Simulation summary

HSE06 on r2SCAN geometries run on amorphous multicomponent oxide with In, Ga and Zn cations in a mole ratio of 1:3:6, Zn atom (bonded to 4 O; 3.46 Å from the defect) at an O vacancy (charge 0; the missing O was bonded to 1 Ga and 3 Zn; nearest metals Ga at 1.4 Å, Zn at 1.7 Å, Zn at 1.8 Å, Zn at 2.5 Å and Zn at 3.5 Å) (remark: such values missed their lab check; a learned potential made the glass) finished: ⁶⁷Zn quadrupole coupling constant (C_Q) = 18.9 MHz
r2SCAN with semicore states run on amorphous multicomponent oxide with In, Ga and Zn cations in a mole ratio of 2:1:3, Zn atom (bonded to 4 O at 1.92 to 2.10 Å), no defects, quench #7 (remark: such values missed their lab check; a learned potential made the glass) finished: ⁶⁷Zn quadrupole coupling constant (C_Q) = 29.8 MHz
r2SCAN meta-GGA run on amorphous multicomponent oxide with In, Ga and Zn cations in a mole ratio of 1:4:1, Zn atom (neighbours O at 1.93, 1.99, 2.14 and 2.32 Å; H at 1.65 Å; nearest metal Zn at 2.65 Å; 1.65 Å from the defect) at interstitial H (charge -1; as H on metal; nearest metals Zn at 1.7 Å, Zn at 1.7 Å, Ga at 2.6 Å, Ga at 3.1 Å and In at 3.3 Å) (remark: such values missed their lab check; a learned potential made the glass; usually not the lowest form at this charge) finished: ⁶⁷Zn quadrupole coupling constant (C_Q) = 24.4 MHz, electric field gradient asymmetry parameter = 0.24
LAK on r2SCAN geometries run on amorphous oxide of In and Zn in the atomic ratio 1:3, Zn atom (bonded to 5 O at 1.93 to 2.45 Å), no defects, quench #7 (remark: such values missed their lab check; a learned potential made the glass) finished: ⁶⁷Zn quadrupole coupling constant (C_Q) = 30.0 MHz